Relaxed structures from a DFT study of interstitial F at the Al core of the 30° Shockley partial in AlP (F-43m)

They can include metastable forms and reference structures, such as a clean host or a free molecule. Learned potentials proposed many of the starting structures, and made any amorphous part.

The defect in the perfect supercell (Al288FP288, charge -1), relaxed in r2SCAN:
577
Lattice="20.1282 -18.9771 0 20.1282 18.9771 0 0 0 15.4947" pbc="T T T"
P 20.13 -16.603 0
Al 22.364 -15.813 0
P 15.649 -13.462 0
P 22.367 -13.439 0
Al 17.882 -12.662 0
Al 24.603 -12.646 0
P 11.182 -10.283 0
P 17.89 -10.286 0
P 24.607 -10.273 0
Al 13.418 -9.493 0
Al 20.126 -9.492 0
Al 26.844 -9.474 0
P 13.419 -7.119 0
P 20.129 -7.118 0
P 26.855 -7.103 0
Al 8.946 -6.326 0
Al 15.655 -6.329 0
Al 22.367 -6.326 0
Al 29.092 -6.272 0
P 8.946 -3.954 0
P 15.655 -3.956 0
P 22.368 -3.954 0
P 35.813 -3.974 0.001
P 29.192 -3.91 0
Al 4.472 -3.161 0
Al 11.182 -3.164 0
Al 17.892 -3.165 0
Al 24.61 -3.165 0
Al 31.548 -3.04 -0.001
P 4.475 -0.789 0
P 11.183 -0.791 0
P 17.89 -0.793 0
P 24.595 -0.791 0
P 38.018 -0.788 -0.001
P 31.161 -0.685 0.001
Al 33.51 -0.264 -0.001
Al 6.71 0.001 0
Al 13.419 -0.001 0
Al 20.127 -0.001 0
Al 26.835 0 0
Al 40.25 -0.001 0
P 33.546 2.247 0
P 6.71 2.373 0
P 13.419 2.371 0
P 20.127 2.371 0
P 26.834 2.375 0
Al 35.74 3.129 0
Al 8.946 3.164 0
Al 15.655 3.162 0
Al 22.364 3.163 0
Al 29.073 3.166 0
P 8.946 5.535 0
P 15.655 5.533 0
P 22.363 5.535 0
P 29.071 5.541 0
Al 11.183 6.328 0
Al 17.892 6.327 0
Al 24.6 6.327 0
Al 31.315 6.318 0
P 11.183 8.697 0
P 17.891 8.697 0
P 24.6 8.7 0
Al 13.419 9.496 0
Al 20.126 9.491 0
Al 26.836 9.491 0
P 13.417 11.863 -0.001
P 20.127 11.862 0
P 26.837 11.863 0
Al 15.661 12.649 0
Al 22.362 12.654 0
P 22.366 15.026 0
Al 17.896 15.811 0
Al 19.009 -15.81 1.935
P 19.012 -13.438 1.936
P 25.719 -13.442 1.937
Al 14.533 -12.661 1.932
Al 21.247 -12.649 1.936
P 14.536 -10.285 1.936
P 21.249 -10.277 1.936
P 27.953 -10.281 1.937
Al 10.065 -9.491 1.935
Al 16.772 -9.493 1.936
Al 23.486 -9.485 1.936
Al 30.189 -9.488 1.935
P 10.064 -7.117 1.936
P 16.774 -7.119 1.936
P 23.488 -7.113 1.936
P 30.183 -7.124 1.935
Al 12.301 -6.328 1.936
Al 19.01 -6.328 1.936
Al 25.727 -6.318 1.932
P 5.592 -3.951 1.937
P 12.301 -3.955 1.936
P 19.011 -3.956 1.936
P 25.738 -3.948 1.932
Al 7.828 -3.162 1.936
Al 14.537 -3.165 1.936
Al 21.249 -3.165 1.936
Al 27.993 -3.169 1.9
Al 34.627 -3.135 1.901
P 1.121 -0.789 1.936
P 7.829 -0.79 1.936
P 14.536 -0.793 1.936
P 21.243 -0.792 1.937
Al 3.354 0.001 1.936
Al 10.064 0 1.937
Al 16.773 -0.001 1.936
Al 23.48 -0.001 1.936
P 3.356 2.374 1.937
P 10.065 2.372 1.937
P 16.773 2.37 1.936
P 23.48 2.373 1.937
P 36.907 2.385 1.935
Al 32.447 3.13 1.9
Al 5.59 3.164 1.937
Al 12.301 3.163 1.937
Al 19.01 3.162 1.936
Al 25.719 3.163 1.937
P 12.301 5.534 1.937
P 19.009 5.534 1.937
P 25.717 5.537 1.937
P 32.43 5.516 1.932
Al 7.827 6.327 1.936
Al 14.537 6.327 1.936
Al 21.246 6.327 1.936
Al 27.955 6.329 1.936
P 14.537 8.695 1.936
P 21.245 8.698 1.936
P 27.954 8.702 1.936
Al 16.773 9.489 1.939
Al 23.481 9.491 1.936
P 16.774 11.855 1.941
P 23.482 11.863 1.936
Al 19.006 12.655 1.937
Al 25.718 12.653 1.936
P 19.016 15.026 1.941
Al 21.247 15.816 1.939
Al 32.422 -6.347 1.953
P 32.41 -4.005 2.01
P 27.923 -0.791 1.95
P 34.708 -0.755 2.01
Al 30.14 0.037 1.963
Al 36.92 0.015 1.953
P 30.182 2.403 1.95
P 20.13 -16.604 3.873
Al 22.363 -15.813 3.874
P 15.654 -13.443 3.873
P 22.365 -13.441 3.873
Al 17.889 -12.654 3.873
Al 24.601 -12.649 3.874
P 11.183 -10.284 3.871
P 17.892 -10.28 3.873
P 24.602 -10.278 3.874
Al 13.418 -9.493 3.872
Al 20.128 -9.489 3.873
Al 26.839 -9.484 3.873
P 13.419 -7.119 3.873
P 20.13 -7.117 3.873
P 26.838 -7.114 3.873
Al 8.946 -6.326 3.873
Al 15.655 -6.329 3.873
Al 22.367 -6.325 3.872
Al 29.077 -6.32 3.871
P 8.947 -3.953 3.873
P 15.655 -3.956 3.873
P 22.369 -3.953 3.871
P 29.06 -3.95 3.877
P 35.778 -3.949 3.856
Al 4.473 -3.161 3.874
Al 11.183 -3.164 3.873
Al 17.892 -3.165 3.873
Al 24.61 -3.163 3.866
Al 31.298 -3.167 3.895
P 4.475 -0.789 3.873
P 11.183 -0.791 3.873
P 17.89 -0.793 3.873
P 24.586 -0.791 3.878
P 31.305 -0.786 3.87
P 38.037 -0.792 3.883
Al 0.007 -0.001 3.878
Al 6.71 0.001 3.873
Al 13.419 -0.001 3.873
Al 20.126 -0.001 3.873
Al 26.821 0 3.88
Al 33.547 0.014 3.895
P 6.71 2.373 3.873
P 13.419 2.371 3.873
P 20.126 2.371 3.873
P 26.832 2.376 3.877
P 33.539 2.384 3.877
Al 8.946 3.164 3.874
Al 15.655 3.162 3.873
Al 22.363 3.163 3.873
Al 29.069 3.179 3.88
Al 35.78 3.158 3.871
P 8.946 5.535 3.873
P 15.655 5.533 3.873
P 22.363 5.536 3.873
P 29.069 5.549 3.878
Al 11.183 6.328 3.874
Al 17.892 6.325 3.874
Al 24.6 6.327 3.873
Al 31.314 6.317 3.866
P 11.183 8.697 3.873
P 17.893 8.695 3.875
P 24.6 8.7 3.873
Al 13.423 9.483 3.878
Al 20.127 9.491 3.874
Al 26.836 9.491 3.873
P 13.427 11.846 3.883
P 20.128 11.861 3.874
P 26.837 11.864 3.873
Al 15.656 12.664 3.874
Al 22.363 12.653 3.874
P 22.368 15.025 3.875
Al 17.881 15.81 3.874
Al 19.007 -15.817 5.81
P 19.009 -13.443 5.81
P 25.721 -13.44 5.81
Al 14.535 -12.654 5.809
Al 21.245 -12.652 5.81
P 14.536 -10.28 5.81
P 21.246 -10.279 5.81
P 27.957 -10.277 5.81
Al 10.064 -9.49 5.808
Al 16.773 -9.491 5.81
Al 23.483 -9.488 5.81
P 10.064 -7.117 5.809
P 16.774 -7.118 5.81
P 23.483 -7.116 5.81
P 30.193 -7.114 5.81
Al 12.301 -6.327 5.81
Al 19.011 -6.327 5.81
Al 25.721 -6.324 5.809
Al 32.432 -6.322 5.81
P 5.593 -3.951 5.81
P 12.301 -3.955 5.81
P 19.01 -3.955 5.809
P 25.713 -3.952 5.812
P 32.431 -3.951 5.821
Al 7.829 -3.163 5.81
Al 14.538 -3.165 5.81
Al 21.248 -3.164 5.808
Al 27.95 -3.161 5.81
Al 34.673 -3.168 5.8
P 1.127 -0.79 5.814
P 7.83 -0.79 5.81
P 14.536 -0.793 5.81
P 21.239 -0.792 5.812
P 27.95 -0.787 5.812
P 34.664 -0.793 5.821
Al 3.358 0.001 5.812
Al 10.065 0 5.81
Al 16.772 -0.002 5.809
Al 23.475 0 5.813
Al 30.192 0.001 5.806
Al 36.9 -0.004 5.81
P 3.357 2.374 5.811
P 10.065 2.372 5.81
P 16.773 2.369 5.81
P 23.478 2.373 5.811
P 30.187 2.377 5.812
P 36.9 2.371 5.81
Al 5.591 3.165 5.81
Al 12.301 3.163 5.81
Al 19.009 3.162 5.81
Al 25.716 3.165 5.811
Al 32.425 3.168 5.81
P 12.301 5.534 5.811
P 19.01 5.533 5.81
P 25.716 5.539 5.811
P 32.425 5.541 5.812
Al 7.829 6.329 5.81
Al 14.539 6.323 5.812
Al 21.246 6.327 5.81
Al 27.952 6.333 5.813
P 14.541 8.691 5.814
P 21.246 8.698 5.81
P 27.953 8.705 5.812
Al 10.067 9.493 5.81
Al 16.775 9.49 5.811
Al 23.482 9.491 5.81
P 16.775 11.86 5.81
P 23.483 11.862 5.81
Al 19.009 12.653 5.811
Al 25.718 12.654 5.81
P 19.012 15.024 5.81
Al 21.245 15.814 5.811
P 20.128 -16.605 7.747
Al 22.363 -15.814 7.747
P 15.653 -13.443 7.747
P 22.365 -13.442 7.747
Al 17.889 -12.655 7.747
Al 24.601 -12.65 7.747
P 11.18 -10.275 7.747
P 17.891 -10.281 7.747
P 24.602 -10.278 7.747
Al 13.418 -9.49 7.747
Al 20.127 -9.49 7.747
Al 26.839 -9.485 7.747
P 13.419 -7.117 7.747
P 20.128 -7.117 7.747
P 26.838 -7.114 7.747
Al 8.947 -6.327 7.747
Al 15.656 -6.328 7.747
Al 22.365 -6.326 7.747
Al 29.077 -6.32 7.747
P 8.948 -3.954 7.747
P 15.656 -3.955 7.747
P 22.36 -3.954 7.747
P 35.784 -3.953 7.748
P 29.071 -3.949 7.747
Al 4.473 -3.162 7.747
Al 11.183 -3.164 7.747
Al 17.893 -3.165 7.747
Al 24.596 -3.161 7.747
Al 31.313 -3.16 7.747
P 4.479 -0.789 7.747
P 11.183 -0.792 7.747
P 17.887 -0.793 7.747
P 24.596 -0.789 7.747
P 31.305 -0.786 7.747
P 38.022 -0.792 7.747
Al -0.001 -0.002 7.747
Al 6.713 0.001 7.747
Al 13.419 -0.001 7.747
Al 20.123 -0.001 7.747
Al 26.836 0.002 7.747
Al 33.546 -0.003 7.747
P 6.711 2.373 7.747
P 13.419 2.37 7.747
P 20.125 2.371 7.747
P 26.832 2.376 7.747
P 33.542 2.374 7.747
Al 8.947 3.165 7.747
Al 15.656 3.159 7.747
Al 22.362 3.164 7.747
Al 29.071 3.164 7.747
Al 35.779 3.158 7.747
P 8.947 5.536 7.747
P 15.658 5.529 7.747
P 22.362 5.536 7.747
P 29.07 5.539 7.747
Al 11.184 6.329 7.747
Al 17.892 6.325 7.747
Al 24.599 6.328 7.747
Al 31.307 6.33 7.747
P 11.184 8.699 7.747
P 17.893 8.696 7.747
P 24.6 8.701 7.747
Al 13.421 9.49 7.747
Al 20.128 9.49 7.747
Al 26.835 9.494 7.747
P 13.422 11.86 7.747
P 20.13 11.86 7.747
P 26.837 11.866 7.747
Al 15.659 12.654 7.748
Al 22.364 12.653 7.747
P 22.367 15.024 7.747
Al 17.891 15.811 7.748
Al 19.007 -15.817 9.685
P 19.009 -13.443 9.684
P 25.721 -13.44 9.684
Al 14.535 -12.654 9.685
Al 21.245 -12.652 9.684
P 14.536 -10.28 9.684
P 21.246 -10.279 9.684
P 27.957 -10.277 9.684
Al 10.064 -9.49 9.687
Al 16.773 -9.491 9.684
Al 23.483 -9.488 9.684
P 10.064 -7.117 9.685
P 16.774 -7.118 9.684
P 23.483 -7.116 9.684
P 30.193 -7.114 9.684
Al 12.301 -6.327 9.685
Al 19.011 -6.327 9.685
Al 25.721 -6.324 9.685
Al 32.432 -6.322 9.684
P 5.593 -3.951 9.684
P 12.301 -3.955 9.684
P 19.01 -3.955 9.685
P 25.713 -3.952 9.682
P 32.431 -3.952 9.673
Al 7.829 -3.163 9.684
Al 14.538 -3.165 9.684
Al 21.248 -3.164 9.687
Al 27.95 -3.161 9.684
Al 34.673 -3.168 9.696
P 1.127 -0.79 9.68
P 7.83 -0.79 9.685
P 14.536 -0.793 9.684
P 21.239 -0.792 9.683
P 27.95 -0.787 9.683
P 34.665 -0.793 9.673
Al 3.358 0.001 9.682
Al 10.065 0 9.684
Al 16.772 -0.002 9.685
Al 23.475 0 9.681
Al 30.192 0.001 9.688
Al 36.9 -0.003 9.684
P 3.357 2.374 9.684
P 10.065 2.372 9.684
P 16.773 2.369 9.685
P 23.478 2.373 9.683
P 30.187 2.377 9.683
P 36.9 2.371 9.684
Al 5.592 3.165 9.684
Al 12.301 3.163 9.684
Al 19.009 3.162 9.684
Al 25.716 3.165 9.684
Al 32.425 3.168 9.684
P 12.301 5.534 9.684
P 19.01 5.533 9.684
P 25.716 5.539 9.683
P 32.425 5.541 9.682
Al 7.829 6.329 9.684
Al 14.539 6.323 9.682
Al 21.246 6.327 9.685
Al 27.952 6.333 9.681
P 14.541 8.69 9.68
P 21.246 8.698 9.684
P 27.953 8.705 9.683
Al 10.067 9.493 9.685
Al 16.775 9.49 9.684
Al 23.482 9.491 9.684
P 16.775 11.86 9.685
P 23.483 11.862 9.684
Al 19.008 12.653 9.683
Al 25.718 12.654 9.685
P 19.012 15.024 9.685
Al 21.245 15.814 9.684
P 20.13 -16.604 11.621
Al 22.363 -15.813 11.621
P 15.654 -13.442 11.621
P 22.365 -13.441 11.621
Al 17.889 -12.653 11.621
Al 24.601 -12.649 11.621
P 11.183 -10.284 11.623
P 17.892 -10.28 11.621
P 24.602 -10.278 11.621
Al 13.418 -9.493 11.623
Al 20.128 -9.489 11.621
Al 26.839 -9.484 11.621
P 13.419 -7.119 11.621
P 20.13 -7.117 11.621
P 26.838 -7.114 11.621
Al 8.946 -6.326 11.622
Al 15.655 -6.329 11.622
Al 22.368 -6.325 11.623
Al 29.077 -6.32 11.623
P 8.947 -3.953 11.621
P 15.655 -3.956 11.621
P 22.369 -3.953 11.623
P 29.06 -3.95 11.617
P 35.776 -3.947 11.642
Al 4.473 -3.161 11.62
Al 11.183 -3.164 11.621
Al 17.892 -3.165 11.622
Al 24.61 -3.163 11.629
Al 31.297 -3.167 11.599
P 4.475 -0.789 11.621
P 11.183 -0.791 11.621
P 17.89 -0.793 11.621
P 24.586 -0.791 11.616
P 31.305 -0.786 11.624
P 38.037 -0.792 11.611
Al 0.007 -0.001 11.616
Al 6.71 0.001 11.621
Al 13.419 -0.001 11.621
Al 20.126 -0.001 11.621
Al 26.821 0 11.614
Al 33.547 0.014 11.599
P 6.71 2.373 11.621
P 13.419 2.371 11.621
P 20.126 2.371 11.621
P 26.833 2.376 11.618
P 33.539 2.385 11.617
Al 8.946 3.164 11.621
Al 15.655 3.162 11.621
Al 22.363 3.163 11.621
Al 29.069 3.178 11.614
Al 35.78 3.159 11.623
P 8.946 5.535 11.621
P 15.655 5.532 11.621
P 22.363 5.536 11.621
P 29.069 5.549 11.616
Al 11.183 6.328 11.621
Al 17.892 6.325 11.621
Al 24.6 6.327 11.621
Al 31.314 6.317 11.629
P 11.183 8.697 11.621
P 17.893 8.695 11.62
P 24.6 8.7 11.621
Al 13.423 9.483 11.616
Al 20.127 9.491 11.621
Al 26.836 9.491 11.622
P 13.427 11.846 11.611
P 20.128 11.861 11.621
P 26.837 11.864 11.621
Al 15.656 12.665 11.621
Al 22.363 12.653 11.621
P 22.368 15.025 11.62
Al 17.88 15.81 11.621
Al 32.421 -6.348 13.541
P 32.408 -4.007 13.483
P 27.924 -0.791 13.544
P 34.709 -0.753 13.483
Al 30.141 0.037 13.531
Al 36.921 0.016 13.541
P 30.183 2.403 13.544
Al 19.009 -15.809 13.559
P 19.013 -13.437 13.558
P 25.719 -13.442 13.558
Al 14.533 -12.661 13.563
Al 21.247 -12.648 13.558
P 14.536 -10.285 13.559
P 21.249 -10.276 13.558
P 27.953 -10.282 13.558
Al 10.065 -9.491 13.559
Al 16.772 -9.493 13.559
Al 23.486 -9.484 13.559
Al 30.189 -9.488 13.559
P 10.064 -7.117 13.558
P 16.774 -7.119 13.558
P 23.488 -7.113 13.559
P 30.182 -7.125 13.56
Al 12.301 -6.328 13.558
Al 19.01 -6.328 13.558
Al 25.727 -6.318 13.563
P 5.592 -3.951 13.558
P 12.301 -3.955 13.558
P 19.011 -3.956 13.558
P 25.738 -3.948 13.563
Al 7.828 -3.162 13.558
Al 14.537 -3.165 13.558
Al 21.249 -3.165 13.559
Al 27.994 -3.168 13.594
Al 34.623 -3.133 13.599
P 1.121 -0.789 13.558
P 7.829 -0.79 13.558
P 14.536 -0.792 13.558
P 21.243 -0.792 13.558
Al 3.354 0.001 13.558
Al 10.064 0 13.558
Al 16.773 -0.001 13.558
Al 23.48 -0.001 13.559
P 3.356 2.373 13.558
P 10.065 2.372 13.558
P 16.773 2.37 13.558
P 23.481 2.373 13.558
P 36.907 2.385 13.56
Al 32.447 3.13 13.594
Al 5.59 3.164 13.558
Al 12.301 3.163 13.558
Al 19.01 3.162 13.558
Al 25.719 3.163 13.557
P 12.301 5.534 13.558
P 19.009 5.534 13.558
P 25.717 5.537 13.558
P 32.43 5.516 13.563
Al 7.826 6.327 13.558
Al 14.537 6.327 13.558
Al 21.246 6.327 13.558
Al 27.955 6.328 13.559
P 14.537 8.695 13.558
P 21.245 8.699 13.558
P 27.954 8.702 13.558
Al 16.773 9.489 13.556
Al 23.481 9.491 13.558
P 16.774 11.855 13.554
P 23.482 11.863 13.558
Al 19.006 12.655 13.558
Al 25.718 12.653 13.558
P 19.016 15.026 13.554
Al 21.246 15.816 13.556
F 33.395 -2.264 15.489
